DFT results

DFT-r2SCAN gives CsAg$_5$F$_8$ (C2/m) a transport spin polarisation of -100 %. DFT-r2SCAN predicts that PdCrTeO$_6$ (P4$_2$nm) has a transport spin polarisation of 33 %. r²SCAN+U gives Pu2ClF6 (Immm) a transport spin polarisation of 100 %. DFT-r2SCAN predicts that Na2Eu2Ti3O10 (I4/mmm) has a transport spin polarisation of 100 %. r²SCAN+rVV10 gives CsUTiSe$_5$ (Pmma) a transport spin polarisation of -41 %. r²SCAN+rVV10 predicts that K$_4$AgPu$_3$Se$_8$ (R-3m) has a transport spin polarisation of 100 %. DFT-r2SCAN gives K$_2$Zn$_3$AlF$_{12}$ (R-3m) a transport spin polarisation of -42 %. r²SCAN+rVV10 predicts that AgNp$_2$I$_8$ (C2/m) has a transport spin polarisation of 99 %. DFT-r2SCAN predicts that AmOBr (P4/nmm) has a transport spin polarisation of 100 %. r²SCAN+rVV10 predicts that K$_2$MgU$_2$Se$_6$ (C2/m) has a transport spin polarisation of 100 %. r²SCAN+U predicts that Tl$_2$ZnV$_3$F$_{12}$ (C2/m) has a transport spin polarisation of 100 %. r²SCAN+U+rVV10 gives Rb2LiNiCl6 (P-3m1) a transport spin polarisation of 100 %.